Calculated properties

DFT-HSE06 run on wurtzite BeO [P63mc], interstitial Ar (remark: the carriers may be the host's own; a lower state may be missing; this method missed its lab check) finished: lowest stable defect charge state = -4 e
DFT-r2SCAN run on amorphous In-Ga-Zn-O (In:Ga:Zn = 4:1:1), O atom (bonded to 4 In; 2.82 Å from the defect) at an O vacancy holding one H (charge +1; as H on metal; the missing O was bonded to 2 In and 1 Ga; nearest metals Ga at 1.7 Å, In at 2.4 Å, In at 2.6 Å, In at 3.3 Å and In at 3.6 Å) (remark: not checked against measurements; a learned potential made the glass; without the cell's charged background, about 0.2 eV higher per unit of positive charge; with the core hole its sign may differ) finished: initial-state ΔBE(O 1s) vs. the O mean in the defect-free film = 0.07 eV, initial-state O 1s core-level binding energy shift relative to the same atom in the defect-free structure = -0.09 eV
detailed balance with unit sticking on optB88-vdW//rev-vdW-DF2 run on Al(CH3CH(CH2)CH3)2(Me-amd) adsorbed on Al/Cu-terminated θ-CuAl2(101), Me-amd: N,N'-dimethylacetamidinate (remark: the same calculation in rev-vdW-DF2 missed its lab check on binding energies) finished: base-10 logarithm of the desorption rate constant in s⁻¹ at 200 °C = 2.3, base-10 logarithm of the desorption rate constant in s⁻¹ at 300 °C = 5.4, base-10 logarithm of the desorption rate constant in s⁻¹ at 400 °C = 7.5
DFT-r2SCAN run on amorphous ternary oxide containing indium and gallium in a mole ratio of 1 to 1, In atom (bonded to 5 O at 2.07 to 2.28 Å), defect-free, quenched sample 7 (remark: such values missed their lab check, which had only other elements; a learned potential made the glass) finished: ¹¹⁵In NQCC (C_Q) = 159 MHz, electric-field-gradient (EFG) asymmetry η = 0.81
optB88-vdW//rev-vdW-DF2 run on reaction Mo((CH3)3CN)2(N(CH3)2)2* → Mo(CH3C(CH2)(CH3)N)((CH3)3CN)(N(CH3)2)2* + H* on Mo(321) precovered with 16.2 B per nm², 1.67 nm² cell (remark: the same calculation in rev-vdW-DF2 missed its lab check on clean surfaces' barriers; the barrier may be far too high, as the path may not begin at the reactant's lowest pose; the clean surface was searched harder than the layer) finished: coverage-induced shift of the transition-state energy from its clean-surface value, both relative to the gas phase = 1.16 eV
HSE06 ΔSCF on r2SCAN geometries run on 4H-SiC [P6_3mc], Ge_Si-V_C pair, 4H polytype, charge -2, on the C site with 4 Si at 1.89 Å and the Si site with 4 C at 1.89 to 1.90 Å, atom: Si with 3 C at 2.05 to 2.14 Å, 2 Si at 2.47 Å and 1 Ge at 2.55 Å, 1.3 Å from the defect (remark: such values missed their lab check; the frozen core may make Si's shifts 10 to 20% too large) finished: Si 2p binding energy shift with respect to the corresponding site in the pristine bulk = -1.20 eV, Si 2p core-level binding energy shift relative to the average over Si sites in the perfect crystal = -1.19 eV
RPBE//rev-vdW-DF2 run on AlH(N(CH3)2) adsorbed on Al-terminated D023-ZrAl3(110) (remark: the same calculation in rev-vdW-DF2 missed its lab check) finished: formation energy relative to Al(s), CH4(g), NH3(g) and H2(g) = 1.41 eV
DFT-r2SCAN run on amorphous In-Ga-Zn oxide (In:Ga:Zn = 1:1:2), In atom (neighbours O at 2.07, 2.11, 2.19 and 2.26 Å; H at 1.80 and 2.44 Å; nearest metal Zn at 3.07 Å; 1.8 Å from the defect) at an O vacancy holding two H (charge 0; as two H on metals; the missing O was bonded to 1 In, 1 Ga and 2 Zn; nearest metals In at 2.1 Å, Zn at 2.1 Å, Zn at 2.1 Å, Ga at 2.5 Å and Zn at 3.4 Å) (remark: such values missed their lab check, which had only other elements; a learned potential made the glass) finished: ¹¹⁵In NQCC (C_Q) = -242 MHz, electric-field-gradient (EFG) asymmetry η = 0.25
RPBE on rescaled r2SCAN geometries run on Al3Cu2 [P-3m1], unsupported nanowire of diameter 1.16 nm with its axis along [2-1-10], made, 30 atoms per repeat, as Al18Cu12 (remark: functionals differ widely on its moments) finished: max. site magnetic moment = 0.00 Bohr magnetons
rev-vdW-DF2 run on β-Si3N4(0001) with 6.0 NH2 and 6.0 NH per nm², band of the wag of NH2 bonded to Hf and Si (the higher in wavenumber of 2 such; one mode per cell) at the reacting site after the step N-H* + N-Hf(NH2)3* → (N)2Hf(NH2)2* + NH3 (earlier: HfCl4 binds at N-H and loses Cl as HCl, then NH3 replaces the grafted group's Cl with NH2, releasing HCl (three times)), 1.5 nm² cell (remark: not checked against measurements; the product may have lower forms) finished: IR intensity per cell from the dynamic dipole normal to the surface = 19 km/mol
r2SCAN on PBEsol geometries run on CoSi2 [Fm-3m], randomly placed In atoms on Si sites, 12.1 per 100 lattice sites, or 18% of the Si sites finished: approximate Co share of the projected DOS at the Fermi level = 74 %, approximate Si share of the projected DOS at the Fermi level = 16 %, approximate In share of the projected DOS at the Fermi level = 11 %
r2SCAN-D4//ωB97X-D3(BJ) run on gas-phase ion-pair formation e⁻ + Mo(CO)5(NMe3) → Mo(CO)5⁻ + NMe3⁺ + e⁻ (remark: not checked against measurements) finished: reaction threshold energy from thermochemistry at 0 K = 6.65 eV
HSE06 ΔSCF on r2SCAN geometries run on low-density amorphous InGaZnO4 (5.24 g/cm³), Zn atom (with a share of the trapped electrons; neighbours O at 1.95, 2.00 and 2.27 Å; nearest metal Ga at 2.35 Å; 2.57 Å from the defect) at interstitial H (charge -1; as a hydroxyl; nearest metals Zn at 2.6 Å, In at 2.7 Å, Ga at 3.4 Å, Ga at 3.5 Å and Zn at 3.6 Å) (remark: not checked against measurements; a learned potential made the glass; metals trap two of the electrons, and in HSE06 such forms are almost never as stable as charge +1; includes a lasting rearrangement of the glass; without the cell's charged background, about 0.2 eV higher per unit of positive charge) finished: Zn 2p chemical shift in binding energy, referenced to the average of all Zn sites in the defect-free film = 0.24 eV
DFT-HSE06 run on ZB InP, P_In-Sn_In pair, in its lowest form at each charge (remark: the pair may not be bound) finished: (+2/+1) charge transition level above the VBM at -1.5% hydrostatic volume change = 0.645 eV, (+2/+1) charge transition level above the VBM at +1.5% hydrostatic volume change = 0.679 eV, charge transition level ε(+2/+1) relative to the VBM at -2% biaxial strain in the (001) plane, most favorable defect orientation = 0.580 eV, charge transition level ε(+2/+1) relative to the VBM at +2% biaxial strain in the (001) plane, most favorable defect orientation = 0.570 eV, defect level E(+2/+1) − Ev in the most stable orientation, uniaxially stressed along [110] to -1% strain = 0.605 eV, defect level E(+2/+1) − Ev in the most stable orientation, uniaxially stressed along [110] to +1% strain = 0.640 eV
PW6B95-D3(BJ)//ωB97X-D3(BJ) run on gas-phase protolysis MnCp2 + HBr → MnCpBr + CpH (remark: the same calculation in ωB97M-V missed its lab check on transition metals' reaction enthalpies; a ground state's spin is unsure) finished: enthalpy of reaction at 298 K = -59.9 kJ mol⁻¹
BEEF-vdW on rev-vdW-DF2 geometries run on clean Pd(111), ordered monolayer of the phosphonic acid C12H27O3P (R-PO(OH)2 → RPO3H* + ½ H2, R = dodecyl), 3.81 molecules per nm², 1 per cell (remark: not checked against measurements; r2SCAN+rVV10's magnetism here may be an artefact) finished: ΔE_rxn per molecule (vs uncoated surface + gas, negative if favourable) = -1.20 eV, work function Φ of the uncoated substrate = 5.47 eV
PW6B95-D3(BJ)//ωB97X-D3(BJ) run on gas-phase protolysis Rh(acac)(cod) + (CH3)3CNH2 → Rh((CH3)3CNH)(cod) + Hacac, Hacac: acetylacetone (enol), acac: acetylacetonate, cod: 1,5-cyclooctadiene (remark: the same calculation in ωB97M-V missed its lab check on transition metals' reaction enthalpies) finished: enthalpy of reaction at 298 K = 150.4 kJ mol⁻¹
binary-encounter-Bethe (BEB) theory on G0W0 levels//ωB97X-D3(BJ) run on gaseous SeMe(tBu), name: (tert-butyl)(methyl)selenium (remark: not checked against measurements) finished: electron-impact total ionization cross section (TICS) at 10 eV = 0.569 Å², electron-impact total ionization cross section (TICS) at 12 eV = 1.44 Å², electron-impact total ionization cross section (TICS) at 15 eV = 3.57 Å², electron-impact total ionization cross section (TICS) at 20 eV = 8.16 Å², electron-impact total ionization cross section (TICS) at 30 eV = 14.5 Å², electron-impact total ionization cross section (TICS) at 50 eV = 19.2 Å²
RPBE run on diffusion of the pair of substitutional Ni and a vacancy on Ru sites in bulk CsCl-type RuAl (remark: not checked against measurements) finished: migration activation energy = 2.01 eV
HSE06 on r2SCAN geometries run on amorphous ternary oxide containing indium and gallium in a mole ratio of 1 to 5, Ga atom (bonded to 4 O; 3.63 Å from the defect) at an O vacancy (charge 0; the missing O was bonded to 3 Ga; nearest metals Ga at 1.4 Å, Ga at 1.7 Å, Ga at 2.1 Å, Ga at 3.1 Å and Ga at 3.6 Å) (remark: such values missed their lab check; a learned potential made the glass) finished: ⁷¹Ga NMR quadrupolar coupling parameter C_Q = 19.9 MHz
rev-vdW-DF2 run on bare Al(111), ordered monolayer of the carboxylic acid C13H26O2 (R-COOH → RCOO* + ½ H2, R = dodecyl), 4.15 molecules per nm², 2 per cell (remark: this kind of calculation missed its lab check; such tilts were far too large) finished: average tail tilt angle from the surface normal = 44 °
r2SCAN-D4/SMD//B3LYP-D4 run on bond-cleaving attack of F⁻ in water on the Hf–N bond of HfF3-NH2 (a model cluster for an oxidized Hf nitride surface), 3 further explicit waters, etchant at 1 mol/L, a path on which the metal first binds the new group (remark: this method missed its lab check; the metal has fewer neighbors than in many solids, so may react far more easily than its film; the metal may hold too few waters; ωB97M-V's barriers on metals are below measured ones) finished: Gibbs free energy barrier at 25 °C (largest rise from the reactants or any preceding minimum) = 49.1 kJ mol⁻¹, log10 of the Eyring rate constant per bond (s⁻¹) at 25 °C and 1 M etchant = 4.2
r2SCAN on HSE06 geometries run on beta-Ga2O3 [C2/m], Sr_Ga, charge +1, spin 1, on the Ga site with 6 O at a mean 2.00 Å, about Cs symmetry, nucleus: Sr with 7 O at 2.25 to 2.87 Å, part of the defect, 2.39 Å from the atom with the most spin (remark: a lower, rearranged state exists; the isotropic part lacks core polarization) finished: strontium-87 Fermi-contact hyperfine coupling = -6.68 MHz, dipolar hyperfine coupling constant T of ⁸⁷Sr (A∥ = a_iso + 2T) = -2.56 MHz
r2SCAN ΔSCF run on cubic Sc2O3, F_O-F_O pair, charge 0, atom: Sc with 4 O at 2.06 to 2.19 Å and 2 F at 2.06 to 2.66 Å, 2.0 Å from the defect (remark: such values missed their lab check, which had only other elements) finished: Sc 2p binding energy shift with respect to the corresponding site in the pristine bulk = -1.12 eV, Sc 2p core-level binding energy shift relative to the average over Sc sites in the perfect crystal = -1.14 eV, Sc 2p BE shift due to initial-state effects, relative to the same lattice site in the pristine bulk = -0.09 eV, ΔEB(Sc 2p) due to final-state effects (vs. the same site in the pristine host) = -1.03 eV
optB88-vdW on rev-vdW-DF2 geometries run on clean Ir(111), ordered monolayer of the alcohol C12H26O (R-OH → RO* + ½ H2, R = dodecyl), 4.49 molecules per nm², 2 per cell (remark: not checked against measurements; a thicker slab probably binds a little more strongly) finished: ΔE_rxn per molecule (vs uncoated surface + gas, negative if favourable) = -1.39 eV
RPBE//rev-vdW-DF2 run on SiH3CH3(ad) → SiH2CH3(ad) + H(ad) on Ni/Si-terminated NiSi(111) precovered with CH3 at 5.2 × 10¹⁴ cm⁻², 1.16 nm² cell (remark: not checked against measurements) finished: energy of reaction with all species adsorbed separately = 0.59 eV
HSE06 ΔSCF on r2SCAN+rVV10 geometries run on fluorinated monoclinic HfO2(-111) surface (18.3 F/nm²), C atom (bonded to 3 H and S) of intact adsorbed MeSH, coverage 0.76 per nm² (remark: not checked against measurements; the surface is metastable, as it has a lower form; a bond of the surface opens) finished: core-level C 1s binding-energy shift (relative to C bonded to 3 H and S in gaseous MeSH) = -0.02 eV
DFT-PBEsol run on α-cristobalite SiO2(101) surface with 4.9 single silanol groups per nm², band of the Hf-Cl stretch of Cl bonded to Hf (the lower in wavenumber of 2 such; one mode per cell) at the reacting site after the step Ta-O-H* + HfCl4 → Ta-O-HfCl3* + HCl (earlier: TaCl5 binds at O-H and loses Cl as HCl, then H2O replaces the grafted group's Cl with OH, releasing HCl (four times)), 1.6 nm² cell (remark: the product may have lower forms) finished: mean bond length ⟨r⟩ of the stretching bonds = 2.422 Å
rev-vdW-DF2 run on the reaction SiIOCH(CH3)2* → CH3CH(CH3)O* + SiI* on Si/Ti-terminated Ti5Si3(0001) (remark: this method missed its lab check; the program warned about an electronic state; the barrier may be too low, as DFT didn't follow the whole path) finished: activation barrier relative to the adsorbed reactant = 0.52 eV
RPBE run on Re at the Σ3 (111)[1-10] symmetric tilt grain boundary in bcc W, one solute atom per 0.70 nm² (remark: the same calculation in r2SCAN missed its lab check) finished: energy change on moving the solute from a substitutional site in bulk W to the most stable segregation site = -0.69 eV
LAK with a full core hole on r2SCAN geometries run on amorphous In-Ga-Zn-O (In:Ga:Zn = 1:3:6), O atom (neighbours Zn at 1.92 Å (which has 3 O), Zn at 1.96 Å (4 O), Zn at 2.03 Å (3 O), In at 2.35 Å (5 O); 2.66 Å from the defect) at an O vacancy (charge 0; the missing O was bonded to 1 Ga and 3 Zn; nearest metals Zn at 1.4 Å, Ga at 1.6 Å, Zn at 2.4 Å, Zn at 2.6 Å and Zn at 3.3 Å), 1 eV broadening, energy scale calibrated to ZnO's measured peak (remark: such values missed their lab check; a learned potential made the glass; includes a lasting rearrangement of the glass) finished: O K-edge onset energy (σ = 0.25 Mb) = 531.50 eV, absorption-weighted mean photon energy ⟨E⟩ at the O K edge from 528 to 548 eV = 538.36 eV, E_peak (O K-edge XAS, peak 1 of 3) = 534.1 eV, position of the 2nd of 3 oxygen K-edge absorption peaks = 537.9 eV, oxygen K-edge NEXAFS peak position (3rd peak out of 3) = 544.2 eV
harmonic transition-state theory on RPBE//rev-vdW-DF2 run on cyclo[CCH2CH2CHCCH2CHCH]* + O* → cyclo[CCH2CHCHCCH2CHCH]* + OH* on Rh(100) finished: base-10 logarithm of the per-site forward rate constant in s⁻¹ at 200 °C and unit coverages = 1.3, base-10 logarithm of the per-site forward rate constant in s⁻¹ at 300 °C and unit coverages = 3.2, base-10 logarithm of the per-site forward rate constant in s⁻¹ at 400 °C and unit coverages = 4.6, common logarithm of the rate constant of the back reaction in s⁻¹ per site, at 300 °C and unit coverages = 1.8